First-principles data

Au1 O2 Rb5 Te1 (space group P4/mmm, #123) / GW (G₀W₀@r2SCAN) / calculated band gap: 2.33 eV
Co1 Mo5 Ta6 (space group Immm, #71), (001) face, 20.2 Å film / HISS / calculated band gap: 0.00 eV
Ba1 Pt2 Zn4 (space group P4₂/mnm, #136), (100) face, 11.8 Å film / r2SCAN+D3(BJ) / calculated band gap: 0.00 eV
Ir1 Pt8 (space group I4/mmm, #139), (001) face, 3.9 Å film / PBEsol / calculated band gap: 0.00 eV
As2 Ge1 Ni5, (001) slab, about 11 Å thick (on the ordered crystal's own axes), with P for the outermost As / LDA / calculated band gap: 0.00 eV
Ca3 Zn1 (space group Pnma, #62), (100) face, 3.9 Å film / HSE06 / calculated band gap: 0.00 eV
Ge5 S2 Se2 Te1 (space group R3m, #160) / HSE12+SOC / calculated band gap: 0.49 eV
LuSn2 (space group Cmcm) / HSE06 / calculated band gap: 0.00 eV
Au4 Rh1, (101) slab, about 10 Å thick ({531} on the underlying cubic axes) / HISS+SOC / calculated band gap: 0.00 eV
Sr3Nb2O8 (space group R-3m) / HSEsol / calculated band gap: 5.73 eV
Ag1 C2 Rb1 (space group P4/mmm, #123), (110) face, 15.8 Å film / HISS / calculated band gap: 3.90 eV
Ag1 Sr5 Zn4 (space group P4/mmm, #123), (101) face, 3.7 Å film / HSE06 / calculated band gap: 0.00 eV